First-principles data

formula  symmetry  case  method  lowest Γ-point phonon frequency excluding acoustic modes (imaginary reported as negative) [1/cm]  relative permittivity ε$_{r}$ (electronic contribution, averaged over directions)  mean long-wavelength refractive index  n$_{e}$ − n$_{o}$
Cs$_{3}$TeO$_{4}$F  P$\bar{4}$3m, cubic  +1.5% (111) biaxial strain  GGA-PBEsol  35.10  2.606  1.614  0.001